Computed values

With r2SCAN meta-GGA, we obtain for SnGeSi2O8 (Immm, no. 71) a formation energy of -2.3 eV per atom.
Calculations on TiHfCN (P4/mmm, no. 123) with GGA-PBE yield a formation energy of -1.3 eV per atom.
With GGA-PBEsol, we obtain for the Ir-Zr-Ga compound Ir4ZrGa3 (Im-3m, no. 229) a formation energy of -0.5 eV per atom.
In experiments on CdTe (F-43m), the formation enthalpy is -100.7 kJ/mol (298.15 K, calorimetry). With PET-MAD-S 1.6 (machine-learned potential), we obtain for wurtzite CdTe a formation energy of -0.6 eV per atom.
Calculations on the Y-Co-Ga compound YCoGa4 (Cmcm, no. 63) with GGA-PBE yield a formation energy of -0.5 eV per atom.
With GGA-PBE, we obtain for the gallium aluminum nitride GaAl2N3 (Pmmn, no. 59) (remark: doubtful: it includes the strain energy of another functional's geometry) a formation energy of -0.8 eV per atom.
With GGA-PBE, we obtain for CoPtGe2Si2 (R-3m, no. 166) (remark: doubtful: it includes the strain energy of another functional's geometry) a formation energy of -0.3 eV per atom.
With DFT-LDA, we obtain for PdNiTe4 (P2/m) (remark: doubtful: it includes the strain energy of another functional's geometry) a formation energy of -0.3 eV per atom.
With rSCAN, we obtain for antiperovskite Sr3SnO (Pm-3m) (remark: doubtful: it includes the strain energy of another functional's geometry) a formation energy of -1.7 eV per atom.
With GGA-PBEsol, we obtain for ZrNb2IrSi4 (Pm) a formation energy of -0.6 eV per atom.
With vdW-DF-cx, we obtain for the copper gallium oxide CuGaO2 (Cmmm, no. 65) a formation energy of -1.2 eV per atom.
Experimentally, GaSb (zincblende, F-43m) has a formation enthalpy of -43.9 kJ/mol (300 K). Calculations on the gallium antimonide GaSb (Fm-3m, no. 225) with GGA-PBE (remark: doubtful: it includes the strain energy of another functional's geometry) yield a formation energy of 0.1 eV per atom.
Calculations on the tin silicide SnSi11 (C222, no. 21) with PET-OMat-S (machine-learned potential) yield a formation energy of 0.3 eV per atom.
Calculations on the vanadium tungsten nitride VWN2 (P63/mmc, no. 194) with GGA-PBE yield a formation energy of -0.7 eV per atom.
With WC, we obtain for Mg2Lu (P63/mmc) a formation energy of 0.0 eV per atom.
Calculations on the magnesium zinc oxide Mg3Zn4O7 (Cm, no. 8) (48% unlike-species pairs, Cm ordering) with r2SCAN meta-GGA yield a formation energy of -2.2 eV per atom.
With TPSS, we obtain for the hafnium ruthenium nitride HfRu2N3 (P-3m1, no. 164) (remark: doubtful: it includes the strain energy of another functional's geometry) a formation energy of -0.2 eV per atom.
With MACE-MPA-0 (machine-learned potential), we obtain for the aluminum tantalum oxide AlTaO4 (I41md, no. 109) a formation energy of -3.1 eV per atom.
Calculations on In4Se3S (P-3m1, no. 164) (0% unlike-species pairs, P-3m1 ordering) with r2SCAN meta-GGA (remark: doubtful: it includes the strain energy of another functional's geometry) yield a formation energy of -0.7 eV per atom.
Calculations on the Ru-Co-Pt-Ni compound Ru4CoPtNi2 (P4/mmm, no. 123) with MACE-MPA-0 (machine-learned potential) yield a formation energy of 0.2 eV per atom.
With r2SCAN+D3(BJ), we obtain for Ag2CaH2Cl2 (P4/mmm, no. 123) a formation energy of -0.5 eV per atom.
Calculations on Co5Ge2Si3 (C2/m) with MACE-MPA-0 (machine-learned potential) yield a formation energy of -0.3 eV per atom.
With SevenNet-l3i5 (machine-learned potential), we obtain for Ca2BiTaO6 (I4/m) a formation energy of -2.4 eV per atom.
With DFT-LDA, we obtain for MgZnSbI (P3m1, no. 156) a formation energy of -0.3 eV per atom.
With GGA-PBEsol, we obtain for the barium titanium tantalum oxide Ba2TiTaO6 (P4/mmm, no. 123) a formation energy of -3.1 eV per atom.
With DFT-LDA, we obtain for ZrTaNbN3 (C2/c) a formation energy of -1.9 eV per atom.
With DFT-LDA, we obtain for Sr2SnGeF8 (P4mm, no. 99) (remark: doubtful: it includes the strain energy of another functional's geometry) a formation energy of -3.4 eV per atom.
Calculations on the mercury zinc telluride HgZn3Te4 (Cm, no. 8) with MACE-MPA-0 (machine-learned potential) yield a formation energy of -0.4 eV per atom.
With GGA-PBEsol, we obtain for the calcium antimonide CaSb2 (P21/m, no. 11) a formation energy of -0.7 eV per atom.
As measured, SnO2 (tetragonal, P42/mnm) has a formation enthalpy of -581 kJ/mol (293 K). Calculations on scrutinyite-type SnO2 with GGA-PBE (remark: doubtful: it includes the strain energy of another functional's geometry) yield a formation energy of -1.6 eV per atom.
With MACE-MPA-0 (machine-learned potential), we obtain for CsSe2O6 (Fd-3m, no. 227) a formation energy of -0.8 eV per atom.
With rSCAN, we obtain for the magnesium cadmium indium selenide MgCdIn4Se8 (F-43m, no. 216) (remark: doubtful: it includes the strain energy of another functional's geometry) a formation energy of -0.8 eV per atom.